DFT results

[r²SCAN] LaIrCuGa5 (space group Imm2) (remark: metallic, and in good metals electrons carry most of the heat): ratio of bulk to shear moduli (K/G) = 2.30, vl = 4.25 km s⁻¹, transverse wave speed cT = 2.23 km s⁻¹, Debye sound velocity vD = 2.49 km s⁻¹, TD = 284 K, κph,min = 0.71 W m⁻¹ K⁻¹
[r²SCAN] Mn3AlC2 (space group P6_3/mmc) (remark: metallic, and in good metals electrons carry most of the heat): ratio of bulk to shear moduli (K/G) = 1.52, vl = 7.67 km s⁻¹, transverse wave speed cT = 4.55 km s⁻¹, Debye sound velocity vD = 5.04 km s⁻¹, TD = 685 K, κph,min = 1.9 W m⁻¹ K⁻¹